First-principles data

* wurtzite AlN in P63mc, C on N's site next to S on N's site, charge +1, spin 1/2, about Cs symmetry, nucleus: N with 4 Al at 1.87 to 1.90 Å, 3.07 Å from the atom with the most spin, mean of 2 alike: r2SCAN on HSE06 geometries (remark: in a test radical the isotropic part was over 25% off the all-electron value) ¹⁴N Fermi contact hyperfine constant 6.12 MHz, axial part b of the ¹⁴N hyperfine interaction (A∥ = a_iso + 2b) 2.49 MHz